{"formula": "MnGaB", "sg": "Cmmm, #65", "xc": "r²SCAN", "largest atomic moment [μB]": 2.42, "size of the spin polarisation at Fermi level [%]": 15}
{"formula": "V2(BO3)(CO3)", "sg": "P2/c, #13", "xc": "r²SCAN", "largest atomic moment [μB]": 2.05, "magnetisation [T]": 0.63, "size of the spin polarisation at Fermi level [%]": 100, "lead of parallel spins over the best other order [meV per magnetic atom]": 3}